DFT results

When InAlS2 [I4/mcm] is calculated with r2SCAN+rVV10, the energy of formation is -0.93 eV/atom. We ran r2SCAN+rVV10 on TiCs2Se3 [Cmcm] and found that its energy of formation is -1.52 eV/atom. We ran r2SCAN+rVV10 on CsSnH2F3 [C2/m] and found that its energy of formation is -1.85 eV/atom. We ran r2SCAN+D4 on N4O9 [Amm2] and found that its energy of formation is -0.13 eV/atom.